First-principles data

CaInBi4 [Cmcm] was studied in r2SCAN+rVV10, where its V/N equals 31.4 Å^3/atom.
Within r2SCAN+U, PbBi₂NiO₆ [R3] is found to have an electron effective mass of 2.60 m0.
Within DFT (r2SCAN), Co3Ni [Pmmn] is found to have a bulk elastic modulus of 229 GPa.
Within r2SCAN+rVV10, C₉H₈MnO₆ [P2₁] is found to have a mean combined spin moment of each Mn atom and the polarization it induces of 5 μ_B.
Within DFT (r2SCAN), Zr₂TiNi₄Sb₄ [I-42m] is found to have an electron effective mass of 0.93 m0.
BaTiGe₂O₇ [C2] was studied in DFT (r2SCAN), where its Ti quadrupolar coupling magnitude equals 40.0 MHz, its highest-frequency Ti NQR line equals 8.51 MHz, its principal EFG component Vzz at the Ge site equals -9.26 ×10²¹ V/m², its quadrupole asymmetry parameter for germanium equals 0.61, its Ge quadrupolar coupling magnitude equals 43.9 MHz and its highest-frequency Ge NQR line equals 7.09 MHz.
Within DFT (r2SCAN), ScNbNi4Al2 [P4/mmm] is found to have a Nb quadrupolar coupling magnitude of 0.824 MHz, a highest-frequency Nb NQR line of 0.137 MHz, a principal EFG component Vzz at the Ni site of 0.17 ×10²¹ V/m², a quadrupole asymmetry parameter for nickel of 0.40, a Ni quadrupolar coupling magnitude of 0.670 MHz and a highest-frequency Ni NQR line of 0.344 MHz.
Within r2SCAN+rVV10, Na₅TaS₄Cl₂ [Amm2] is found to have a b-axis hole effective mass of 0.56 m0, a hole effective mass along c of 3.5 m0 and a hole eff. mass (a direction) of 35 m0.